First-principles data

Within transition-state theory on HSE06-D3(BJ)//r²SCAN+rVV10, the etch step (*O)SiF3 + NH3(g) → *OH + SiF3(NH2)(g) (NH3 breaking the last Si-O back bond; once the site has reacted with 2 HF) on amorphous SiO2 with 4.1 OH per nm² (at the Si that starts bonded to F at 1.56, F at 1.57, F at 1.57 and O at 1.60 Å, whose 1.60 Å bond breaks, 1.45 nm² cell) (remark: r2SCAN+rVV10 missed its lab check on barriers; a higher saddle may lie on the way; one patch of a glass that a learned potential made; one site of one small amorphous model; the surface is metastable, as it has a lower form) is found to have a log10(r/s⁻¹) for barrier crossing per vacant site from the gas at 1 Torr and 250 °C of -6.5, a log10(r/s⁻¹) for barrier crossing per vacant site from the gas at 1 Torr and 600 °C of -3.2, a log10(k/s⁻¹) for barrier crossing from the adsorbed state at 25 °C of -14.5, a log10(k/s⁻¹) for barrier crossing from the adsorbed state at 250 °C of -2.6 and a log10(k/s⁻¹) for barrier crossing from the adsorbed state at 600 °C of 3.7.

the gas-phase reaction Al(EtCp)(CH3)2 → AlH(CH3)2 + cyclo[C(CHCH3)CHCHCHCH] was studied in transition-state theory on CCSD(T)//PBE0-D3(BJ) with Lindemann falloff (remark: the same calculation in ωB97M-V missed its lab check on main-group rates; the saddle lies below the separated products; a bond opens before this saddle, over an unknown barrier), where its log10 of the upper-bound first-order rate constant (s⁻¹) at 300 °C under 100 Pa of N2 equals -2.3.

gaseous GeCl2(OH) (name: dichloro(hydroxo)germanium) was studied in ωB97M-V//ωB97X-D3(BJ), where its Cl 3p contribution to the orbital occupied by the extra electron at the optimized anion geometry equals 37 %, its Ge 4s contribution to the orbital occupied by the extra electron at the optimized anion geometry equals 28 %, its Ge 4p contribution to the orbital occupied by the extra electron at the optimized anion geometry equals 25 %, its O 2p contribution to the orbital occupied by the extra electron at the optimized anion geometry equals 5 % and its r_rms (added-electron orbital, anion at its optimized geometry) equals 2.0 Å.

The point defect Sn_In in CuAu-I ordered In0.5Ga0.5As (In and Ga in alternate (001) planes (the real alloy is mostly random), charge +1, atom: As with 2 Ga at 2.52 Å, 1 Sn at 2.62 Å and 1 In at 2.65 Å, 2.6 Å from the defect) was studied in r²SCAN ΔSCF (remark: such values missed their lab check; one k-point can split like atoms by about 0.3 eV), where its As 3d XPS chemical shift relative to the defect-free host equals 0.51 eV, its initial-state As 3d binding-energy shift with respect to the pristine crystal equals 0.55 eV and its final-state contribution to the As 3d core-level shift relative to the perfect crystal equals -0.04 eV.

adsorption structure of PH3 on bare, non-hydroxylated α-MoO3(010) (non-dissociative adsorption, θ = 0.77 nm⁻²) was studied in HSE06-D3//r²SCAN+rVV10 (remark: not checked against measurements; its spin isn't that in which it was relaxed), where its binding energy to the surface (negative if bound) equals -1.07 eV.

the gas-phase ion-pair formation e⁻ + Mo(NtBu)Cl2 → Mo(NtBu)Cl⁺ + Cl⁻ + e⁻ was studied in r²SCAN-D4//ωB97X-D3(BJ) (remark: not checked against measurements), where its Eth (thermochemical, 0 K) equals 7.98 eV.

gaseous Ga(OH2) (name: aquagallium) was studied in binary-encounter-Bethe (BEB) theory on Hartree-Fock orbitals with an ωB97M-V threshold (remark: not checked against measurements), where its total EI cross section (8 eV) equals 1.53 Å², its total EI cross section (10 eV) equals 2.32 Å², its total EI cross section (12 eV) equals 3.07 Å², its total EI cross section (15 eV) equals 3.99 Å², its total EI cross section (20 eV) equals 5.10 Å² and its total EI cross section (30 eV) equals 6.35 Å².

a two-atom system of uncharged Mn and Br in free space (state: lowest found, energy reference: free atoms) was studied in scalar-relativistic ωB97M-V (remark: not checked against measurements), where its pair potential V(r) at r = 2 Å equals -1.767 eV.